## Cs adatom on a free-standing 1H-WSe2 monolayer with a nearest-neighbour Se divacancy in the top layer, at the saddle point for penetration through the sheet
r²SCAN+rVV10 results
height above the sheet's mid-plane: -1.36 Å
Bader charge of Cs: 0.57 e
Hirshfeld moment of Cs: 0.01 μB
net spin moment: 1 μB
shortest Cs-Se distance: 2.72 Å
shortest Cs-W distance: 2.73 Å

## one Re atom on free-standing monolayer 1H-WSe2 with O in place of one Se of the upper face, where it lands from above
r²SCAN+rVV10 results
remark: this method missed its lab check
height above the sheet's mid-plane: 1.65 Å

## one Re atom on free-standing monolayer h-BN with a Stone-Wales defect, where it lands from below
r²SCAN+rVV10 results
remark: this method missed its lab check
height above the sheet's mid-plane: -1.44 Å

## one Ar atom on free-standing monolayer 1H-MoS2 with a vacancy of one Mo and three of its S neighbours (cut from the upper face), at the transition state for permeation
r²SCAN+rVV10 results
remark: the defect has reconstructed, with an atom moved to another site
height above the sheet's mid-plane: -0.24 Å
lateral distance from the defect's centre: 0.44 Å
Bader charge of Ar: -0.06 e
shortest distance from the guest Ar to the sheet's S: 2.88 Å
shortest distance from the guest Ar to the sheet's Mo: 2.97 Å
widening of the opening (mean in-plane move of the nearest S atoms away from the guest): 0.63 Å

## single Re atom on freestanding GaS monolayer with one S vacancy in the top S layer, at the lowest-energy site
r²SCAN+rVV10 results
height above the sheet's mid-plane: 0.09 Å
Bader charge of Re: -0.47 e
Hirshfeld moment of Re: 0.59 μB
net spin moment: 1 μB
shortest Re-Ga distance: 2.41 Å
shortest Re-S distance: 2.58 Å

## one Cs atom on suspended single-layer 1H-WS2 with one O substituting for S on the upper side, relaxed adsorption geometry, approach from above
r²SCAN+rVV10 results
remark: this method missed its lab check
height above the sheet's mid-plane: 3.85 Å

## lone Re adatom on a suspended 1T-PtSe2 sheet, one layer thick, with a single Pt vacancy, adatom site after deposition from below
r²SCAN+rVV10 results
remark: this method missed its lab check
height above the sheet's mid-plane: 0.32 Å

## free-standing 1H-WSe2 monolayer with one top-face Se monovacancy and a single Cl atom on the sheet, landing site when arriving from above
r²SCAN+rVV10 results
height above the sheet's mid-plane: 1.56 Å
Bader charge of Cl: -0.58 e
magnetic moment in the PAW sphere of Cl: 0.03 μB
shortest distance from the guest Cl to the sheet's W: 2.48 Å
largest displacement of an atom of the sheet: 0.22 Å
net spin moment: 1 μB